Calculations on an O atom (bonded to 1 Ga and 2 Zn; 3.07 Å from the defect) at an O vacancy holding two H (charge 0; as two H on metals; the missing O was bonded to 1 Ga and 2 Zn; nearest metals Zn at 1.5 Å, Zn at 2.7 Å, Zn at 2.8 Å, Zn at 3.5 Å and Ga at 3.5 Å) in glassy InGaZnO4 with HSE06 on r²SCAN geometries (remark: such values missed their lab check; a learned potential made the glass; the structure isn't a minimum in HSE06; includes a lasting rearrangement of the glass) yield a quadrupole coupling C_Q of ¹⁷O of -2.61 MHz.